| formula | symmetry | system | observed | theory | result |
|---|---|---|---|---|---|
| ordered Ba3Mo1.5W0.5O9 | R3 | - | - | r2SCAN | hole mass (harmonic mean over directions) 5.292 m_e; energy of mixing from Ba3W2O9 and Ba3Mo2O9 in the R-3c structure -0.597 meV/atom |
| Al6Ni3Co2Rh | Amm2 | Fe substitutional on Co (Fe_Co) (site 2 of 2), 1 in 4 | - | HSE06 | substitution energy 0.83 eV |
| LaOCl | P4/nmm | - | a = 4.119, c = 6.883 Å (PbFCl type), density 5.41 g/cm³ | PBEsol | lattice constant a 4.071 Å; lattice constant c 6.839 Å; density 5.578 g/cm³; mean distance to the nearest neighbour 2.612 Å; mean distance from La to its 4 nearest neighbours 2.366 Å |
| MgCaSr2Cl8 | Immm | - | - | SevenNet-0 (machine-learned potential) | highest zone-centre vibration of the computed cell 237.4 cm⁻¹; energy of mixing from SrCaCl4 and SrMgCl4 in the Cmmm structure 1.191 meV/atom |